Computed values

Ga₃Pt₄PdLa₂ (P-4m2, #115) by r²SCAN → d_NN(Pt–Ga) 2.49 Å, d_NN(Pd–Pt) 2.69 Å, d_NN(La–Pt) 3.10 Å
Fe3Al4 (C2/m) by r²SCAN → d_NN(Fe–Al) 2.42 Å, first-neighbor distance r(Fe–Fe) 2.50 Å
CdAt₃ (C2, #5) by r2SCAN+rVV10 → d_NN(Cd–At) 2.89 Å, first-neighbor distance r(At–At) 3.10 Å
CrZrB₄ (Cmmm, #65) by r²SCAN → first-neighbor distance r(B–B) 1.72 Å, d_NN(Cr–B) 2.22 Å, d_NN(Zr–B) 2.52 Å
Hf₄CP₂N (P-3m1, #164) by r²SCAN → d_NN(Hf–N) 2.31 Å, d_NN(Hf–C) 2.32 Å, d_NN(Hf–P) 2.61 Å
RuSnMnO₆ (P4₂nm, #102) by r2SCAN+U → d_NN(Mn–O) 1.90 Å, d_NN(Ru–O) 1.97 Å, d_NN(Sn–O) 2.04 Å
Sn₆NiDy₂ (Cmmm, #65) by r²SCAN → d_NN(Ni–Sn) 2.67 Å, first-neighbor distance r(Sn–Sn) 2.93 Å, d_NN(Dy–Sn) 3.16 Å
LaYRu (P-62m) by r²SCAN → d_NN(Y–Ru) 2.91 Å, d_NN(La–Ru) 3.19 Å
Hf4Sb2AsP (P-3m1) by r²SCAN → d_NN(Hf–P) 2.58 Å, d_NN(Hf–As) 2.65 Å, d_NN(Hf–Sb) 2.91 Å
InAuAgSr (R3m, #160) by r²SCAN → d_NN(Au–In) 2.81 Å, d_NN(Ag–In) 2.85 Å, d_NN(Sr–Ag) 3.20 Å
mullite-type Mn₂SmO₅ by r2SCAN+U → d_NN(Mn–O) 1.87 Å, d_NN(Sm–O) 2.36 Å
NaAgRuBr6 (P-31c) by r2SCAN+rVV10 → d_NN(Ru–Br) 2.50 Å, d_NN(Ag–Br) 2.83 Å, d_NN(Na–Br) 2.84 Å
GaIr₃Y₃ (Cmcm, #63) by r²SCAN → d_NN(Ir–Ga) 2.55 Å, first-neighbor distance r(Ir–Ir) 2.66 Å, d_NN(Y–Ir) 2.91 Å
Sn₄Te₃S (Pmn2₁, #31) by r2SCAN+rVV10 → d_NN(Sn–S) 2.65 Å, d_NN(Sn–Te) 3.07 Å
orthorhombic AlMgB₁₄ by r²SCAN → first-neighbor distance r(B–B) 1.72 Å, d_NN(Al–B) 2.10 Å, d_NN(Mg–B) 2.42 Å
TlAgC₂O₆ (R-3, #148) by r²SCAN → d_NN(C–O) 1.29 Å, d_NN(Tl–O) 2.27 Å, d_NN(Ag–O) 2.45 Å
K2CrPu2Se6 (C2/m) by r2SCAN+rVV10 → d_NN(Cr–Se) 2.60 Å, d_NN(Pu–Se) 2.84 Å, d_NN(K–Se) 3.25 Å
HfTaCu2Si4 (P4mm) by r²SCAN → d_NN(Cu–Si) 2.39 Å, first-neighbor distance r(Si–Si) 2.55 Å, d_NN(Ta–Si) 2.67 Å, d_NN(Hf–Si) 2.69 Å
Gd₃La₁₃O₂₄ (P1, #1) by r²SCAN → d_NN(Gd–O) 2.30 Å, d_NN(La–O) 2.38 Å
NpAuLiTe₃ (Cmcm, #63) by r2SCAN+rVV10 → d_NN(Au–Te) 2.75 Å, d_NN(Li–Au) 2.98 Å, d_NN(Np–Te) 3.10 Å
Ga₂ZnAg₂ (Cmc2₁, #36) by r²SCAN → d_NN(Zn–Ga) 2.62 Å, d_NN(Ag–Ga) 2.65 Å
CdYbGe (P-62m, #189) by r²SCAN → d_NN(Cd–Ge) 2.76 Å, d_NN(Yb–Ge) 3.02 Å
Ta₃SrBa₄O₁₂ (Im-3m, #229) by r²SCAN → d_NN(Ta–O) 1.91 Å, d_NN(Sr–O) 2.31 Å, d_NN(Ba–O) 2.98 Å
Cs2AuBr (P4/mmm) by r2SCAN+rVV10 → d_NN(Cs–Br) 3.66 Å, d_NN(Cs–Au) 3.67 Å